First-principles data

optB88-vdW//rev-vdW-DF2 run on the reaction RuO4(g) + 4 H2(g) → Ru(s) + 4 H2O(g) (remark: this method missed its lab check, putting depositions too far uphill) finished: electronic reaction energy ΔE_r = -6.09 eV, Gibbs free energy of reaction at 200 °C and 1 bar partial pressure of each gas = -5.13 eV, Gibbs free energy of reaction at 300 °C and 1 bar partial pressure of each gas = -5.08 eV, Gibbs free energy of reaction at 400 °C and 1 bar partial pressure of each gas = -5.02 eV
RPBE//rev-vdW-DF2 run on reaction Mo(N(CH3)2)4(g) + 8 N2O(g) → Mo(s) + 8 CO(g) + 12 H2(g) + 10 N2(g) (remark: this method missed its lab check, putting depositions too far uphill) finished: electronic reaction energy ΔE_r = -8.01 eV, Gibbs free energy of reaction at 200 °C and 1 bar partial pressure of each gas = -25.21 eV, Gibbs free energy of reaction at 300 °C and 1 bar partial pressure of each gas = -28.12 eV, Gibbs free energy of reaction at 400 °C and 1 bar partial pressure of each gas = -31.06 eV
RPBE//rev-vdW-DF2 run on reaction Al(CH3CH(CH2)CH3)3(g) + RuO4(g) → RuAl(s) + 3/2 CH3CH(CH3)CH3(g) + 3/2 CH3C(CH2)CH3(g) + 2 O2(g) (remark: this method missed its lab check, putting depositions too far uphill) finished: electronic reaction energy ΔE_r = 1.61 eV, Gibbs free energy of reaction at 200 °C and 1 bar partial pressure of each gas = -0.66 eV, Gibbs free energy of reaction at 300 °C and 1 bar partial pressure of each gas = -1.11 eV, Gibbs free energy of reaction at 400 °C and 1 bar partial pressure of each gas = -1.55 eV
rev-vdW-DF2 run on the reaction Ru(tmm)(CO)3(g) + SiH3N(CH3)2(g) → RuSi(s) + CH3NCH2(g) + 4/3 CH3CCH(g) + 3 CO(g) + 7/3 H2(g), tmm: trimethylenemethane (remark: this method missed its lab check, putting depositions too far uphill) finished: electronic reaction energy ΔE_r = 4.52 eV, Gibbs free energy of reaction at 200 °C and 1 bar partial pressure of each gas = 0.13 eV, Gibbs free energy of reaction at 300 °C and 1 bar partial pressure of each gas = -0.67 eV, Gibbs free energy of reaction at 400 °C and 1 bar partial pressure of each gas = -1.47 eV
rev-vdW-DF2 run on reaction MoF5(g) + 13/2 SiHCl3(g) → MoSi2(s) + 13/4 SiCl4(g) + 5/4 SiF4(g) + 13/2 HCl(g) (remark: this method missed its lab check, putting depositions too far uphill) finished: electronic reaction energy ΔE_r = -2.17 eV, Gibbs free energy of reaction at 200 °C and 1 bar partial pressure of each gas = -3.74 eV, Gibbs free energy of reaction at 300 °C and 1 bar partial pressure of each gas = -4.05 eV, Gibbs free energy of reaction at 400 °C and 1 bar partial pressure of each gas = -4.36 eV
r2SCAN+rVV10//rev-vdW-DF2 run on reaction Ir(C2H4)2Cp(g) → Ir(s) + 23/4 C(s) + 13/4 CH4(g) (remark: this method missed its lab check, putting depositions too far uphill) finished: electronic reaction energy ΔE_r = -5.27 eV, Gibbs free energy of reaction at 200 °C and 1 bar partial pressure of each gas = -6.58 eV, Gibbs free energy of reaction at 300 °C and 1 bar partial pressure of each gas = -6.82 eV, Gibbs free energy of reaction at 400 °C and 1 bar partial pressure of each gas = -7.06 eV
RPBE//rev-vdW-DF2 run on reaction Nb(N(CH3)2)5(g) + 2 SiH3CH3(g) → NbSi2(s) + 5 CH3NCH2(g) + 9/2 H2(g) + 2 CH4(g) (remark: this method missed its lab check, putting depositions too far uphill) finished: electronic reaction energy ΔE_r = 2.49 eV, Gibbs free energy of reaction at 200 °C and 1 bar partial pressure of each gas = -3.94 eV, Gibbs free energy of reaction at 300 °C and 1 bar partial pressure of each gas = -5.11 eV, Gibbs free energy of reaction at 400 °C and 1 bar partial pressure of each gas = -6.27 eV
optB88-vdW//rev-vdW-DF2 run on the reaction Ir(C2H4)2Cp(g) + 3/2 Al(CH3)2Cl(g) → IrAl(s) + 1/2 AlCl3(g) + CpH(g) + 2 C2H4(g) + 3/2 C2H2(g) + 5/2 H2(g) (remark: this method missed its lab check, putting depositions too far uphill) finished: electronic reaction energy ΔE_r = 3.06 eV, Gibbs free energy of reaction at 200 °C and 1 bar partial pressure of each gas = -0.54 eV, Gibbs free energy of reaction at 300 °C and 1 bar partial pressure of each gas = -1.16 eV, Gibbs free energy of reaction at 400 °C and 1 bar partial pressure of each gas = -1.78 eV
rev-vdW-DF2 run on reaction Ir(MeCp)(chd)(g) + 63/2 H2O2(g) → Ir(s) + 12 CO2(g) + 39 H2O(g), chd: 1,3-cyclohexadiene (remark: this method missed its lab check, putting depositions too far uphill) finished: electronic reaction energy ΔE_r = -98.15 eV, Gibbs free energy of reaction at 200 °C and 1 bar partial pressure of each gas = -110.78 eV, Gibbs free energy of reaction at 300 °C and 1 bar partial pressure of each gas = -113.28 eV, Gibbs free energy of reaction at 400 °C and 1 bar partial pressure of each gas = -115.71 eV
r2SCAN+rVV10//rev-vdW-DF2 run on reaction Al(C2H5)3(g) + Co(CO)3(NO)(g) → CoAl(s) + 3 C2H4(g) + 3 CO(g) + 3/2 H2(g) + NO(g) (remark: this method missed its lab check, putting depositions too far uphill) finished: electronic reaction energy ΔE_r = 5.51 eV, Gibbs free energy of reaction at 200 °C and 1 bar partial pressure of each gas = 0.83 eV, Gibbs free energy of reaction at 300 °C and 1 bar partial pressure of each gas = -0.02 eV, Gibbs free energy of reaction at 400 °C and 1 bar partial pressure of each gas = -0.86 eV
rev-vdW-DF2 run on the reaction Pt(CH3)2(CO)2(g) + SiH3N(CH3)2(g) → PtSi(s) + CH3NCH2(g) + 2 CO(g) + 2 H2(g) + 2 CH3(g) (remark: this method missed its lab check, putting depositions too far uphill) finished: electronic reaction energy ΔE_r = 4.12 eV, Gibbs free energy of reaction at 200 °C and 1 bar partial pressure of each gas = 0.44 eV, Gibbs free energy of reaction at 300 °C and 1 bar partial pressure of each gas = -0.22 eV, Gibbs free energy of reaction at 400 °C and 1 bar partial pressure of each gas = -0.87 eV
rev-vdW-DF2 run on reaction Rh(Me-amd)(CO)2(g) + N2H4(g) → Rh(s) + 4 HCN(g) + 2 CO(g) + 9/2 H2(g), Me-amd: N,N'-dimethylacetamidinate (remark: this method missed its lab check, putting depositions too far uphill) finished: electronic reaction energy ΔE_r = 7.29 eV, Gibbs free energy of reaction at 200 °C and 1 bar partial pressure of each gas = 0.37 eV, Gibbs free energy of reaction at 300 °C and 1 bar partial pressure of each gas = -0.79 eV, Gibbs free energy of reaction at 400 °C and 1 bar partial pressure of each gas = -1.96 eV
optB88-vdW//rev-vdW-DF2 run on the reaction Ni(PF3)4(g) + SiH2Cl2(g) → NiSi(s) + 4 PF3(g) + 2 HCl(g) (remark: this method missed its lab check, putting depositions too far uphill) finished: electronic reaction energy ΔE_r = 2.50 eV, Gibbs free energy of reaction at 200 °C and 1 bar partial pressure of each gas = -0.58 eV, Gibbs free energy of reaction at 300 °C and 1 bar partial pressure of each gas = -1.16 eV, Gibbs free energy of reaction at 400 °C and 1 bar partial pressure of each gas = -1.73 eV
r2SCAN+rVV10//rev-vdW-DF2 run on reaction of gaseous WCl6 with 5 SiH4(g) to give solid WSi2, 3 SiCl2(g) and 10 H2(g) (remark: this method missed its lab check, putting depositions too far uphill) finished: electronic reaction energy ΔE_r = 0.05 eV, Gibbs free energy of reaction at 200 °C and 1 bar partial pressure of each gas = -4.55 eV, Gibbs free energy of reaction at 300 °C and 1 bar partial pressure of each gas = -5.41 eV, Gibbs free energy of reaction at 400 °C and 1 bar partial pressure of each gas = -6.29 eV
r2SCAN+rVV10//rev-vdW-DF2 run on reaction Co(iPr-dad)2(g) + 2 SiH2Cl2(g) → CoSi2(s) + 2 CH3CN(g) + 5 C2H2(g) + 2 HCN(g) + 7 H2(g) + 4 HCl(g), iPr-dad: 1,4-diisopropyl-1,4-diazabutadiene (remark: this method missed its lab check, putting depositions too far uphill) finished: electronic reaction energy ΔE_r = 23.23 eV, Gibbs free energy of reaction at 200 °C and 1 bar partial pressure of each gas = 9.05 eV, Gibbs free energy of reaction at 300 °C and 1 bar partial pressure of each gas = 6.59 eV, Gibbs free energy of reaction at 400 °C and 1 bar partial pressure of each gas = 4.11 eV
RPBE//rev-vdW-DF2 run on reaction TaCp(CO)4(g) + 3 AlH3(N(CH3)3)(g) → Al3Ta(s) + CpH(g) + 3 N(CH3)3(g) + 4 CO(g) + 4 H2(g) (remark: this method missed its lab check, putting depositions too far uphill) finished: electronic reaction energy ΔE_r = 1.51 eV, Gibbs free energy of reaction at 200 °C and 1 bar partial pressure of each gas = -3.78 eV, Gibbs free energy of reaction at 300 °C and 1 bar partial pressure of each gas = -4.81 eV, Gibbs free energy of reaction at 400 °C and 1 bar partial pressure of each gas = -5.83 eV
optB88-vdW//rev-vdW-DF2 run on reaction Ti(CH3)2Cp2(g) + 7/2 [AlI3]2(g) + 17/2 H2(g) → Al3Ti(s) + 2 AlCp(g) + 2 Al(CH3)I2(g) + 17 HI(g) (remark: this method missed its lab check, putting depositions too far uphill) finished: electronic reaction energy ΔE_r = 21.56 eV, Gibbs free energy of reaction at 200 °C and 1 bar partial pressure of each gas = 14.68 eV, Gibbs free energy of reaction at 300 °C and 1 bar partial pressure of each gas = 13.40 eV, Gibbs free energy of reaction at 400 °C and 1 bar partial pressure of each gas = 12.15 eV
optB88-vdW//rev-vdW-DF2 run on the reaction 5 Al(N(CH3)2)3(g) + TiCpCl3(g) → TiAl2(s) + 3 AlCl(g) + 15 CH3NCH2(g) + 5/2 C2H2(g) + 15/2 H2(g) (remark: this method missed its lab check, putting depositions too far uphill) finished: electronic reaction energy ΔE_r = 32.04 eV, Gibbs free energy of reaction at 200 °C and 1 bar partial pressure of each gas = 12.96 eV, Gibbs free energy of reaction at 300 °C and 1 bar partial pressure of each gas = 9.61 eV, Gibbs free energy of reaction at 400 °C and 1 bar partial pressure of each gas = 6.25 eV
rev-vdW-DF2 run on the reaction 5 Rh(acac)(CO)2(g) + 3 SiHCl3(g) + 11/2 H2(g) → Rh5Si3(s) + 5 CH3CCH(g) + 5 CH2CO(g) + 10 CO(g) + 9 HCl(g) + 5 H2O(g), acac: acetylacetonate (remark: this method missed its lab check, putting depositions too far uphill) finished: electronic reaction energy ΔE_r = 23.16 eV, Gibbs free energy of reaction at 200 °C and 1 bar partial pressure of each gas = 6.40 eV, Gibbs free energy of reaction at 300 °C and 1 bar partial pressure of each gas = 3.18 eV, Gibbs free energy of reaction at 400 °C and 1 bar partial pressure of each gas = 0.00 eV
r2SCAN+rVV10//rev-vdW-DF2 run on reaction 3 Ni(CH2CHCH2)Cp(g) + 1/2 [AlCl3]2(g) + 9/10 H2(g) → Ni3Al(s) + 24/5 CpH(g) + 3 HCl(g) (remark: this method missed its lab check, putting depositions too far uphill) finished: electronic reaction energy ΔE_r = 1.90 eV, Gibbs free energy of reaction at 200 °C and 1 bar partial pressure of each gas = -0.56 eV, Gibbs free energy of reaction at 300 °C and 1 bar partial pressure of each gas = -1.03 eV, Gibbs free energy of reaction at 400 °C and 1 bar partial pressure of each gas = -1.48 eV
rev-vdW-DF2 run on reaction [Al(N(CH3)2)3]2(g) + Cu(P(CH3)3)Cp(g) → CuAl(s) + AlCp(g) + P(CH3)3(g) + 6 CH3NCH2(g) + 3 H2(g) (remark: this method missed its lab check, putting depositions too far uphill) finished: electronic reaction energy ΔE_r = 10.51 eV, Gibbs free energy of reaction at 200 °C and 1 bar partial pressure of each gas = 2.70 eV, Gibbs free energy of reaction at 300 °C and 1 bar partial pressure of each gas = 1.32 eV, Gibbs free energy of reaction at 400 °C and 1 bar partial pressure of each gas = -0.05 eV
optB88-vdW//rev-vdW-DF2 run on reaction Ni(iPr-amd)2(g) + 2 SiH4(g) → NiSi2(s) + 2 CH3CH(CH3)NC(CH3)NC(CH3)CH3(g) + 5 H2(g), iPr-amd: N,N'-diisopropylacetamidinate (remark: this method missed its lab check, putting depositions too far uphill) finished: electronic reaction energy ΔE_r = -0.24 eV, Gibbs free energy of reaction at 200 °C and 1 bar partial pressure of each gas = -3.29 eV, Gibbs free energy of reaction at 300 °C and 1 bar partial pressure of each gas = -3.84 eV, Gibbs free energy of reaction at 400 °C and 1 bar partial pressure of each gas = -4.39 eV
optB88-vdW//rev-vdW-DF2 run on reaction 2 Ru(s) + Si2H6(g) → 2 RuSi(s) + 3 H2(g) (remark: not checked against measurements) finished: electronic reaction energy ΔE_r = -2.43 eV, Gibbs free energy of reaction at 200 °C and 1 bar partial pressure of each gas = -3.43 eV, Gibbs free energy of reaction at 300 °C and 1 bar partial pressure of each gas = -3.61 eV, Gibbs free energy of reaction at 400 °C and 1 bar partial pressure of each gas = -3.80 eV
optB88-vdW//rev-vdW-DF2 run on reaction 3 Ir(acac)(CO)2(g) + 5 SiH3CH3(g) → Ir3Si5(s) + 3 CH3C(O)CHCCH2(g) + C2H4(g) + 9 CO(g) + 29/2 H2(g), acac: acetylacetonate (remark: this method missed its lab check, putting depositions too far uphill) finished: electronic reaction energy ΔE_r = 13.12 eV, Gibbs free energy of reaction at 200 °C and 1 bar partial pressure of each gas = -1.45 eV, Gibbs free energy of reaction at 300 °C and 1 bar partial pressure of each gas = -3.99 eV, Gibbs free energy of reaction at 400 °C and 1 bar partial pressure of each gas = -6.55 eV